Computed values

When antifluorite K2Te ((110) biaxial strain, ε = -0.5%) is calculated with DFT-PBE, the elastic strain energy is 0.169 meV per atom and the mean biaxial stress (tension positive) is -0.118 GPa.